Simulation summary

* CrV5(PO4)6 [P1, triclinic]: r2SCAN+U heat of formation -2.50 eV/atom
* potassium tetrasilicate [P-1, triclinic]: r2SCAN average Bader volume per K atom 20.7 Å³, average Bader volume per Si atom 2.8 Å³, average Bader volume per O atom 18.5 Å³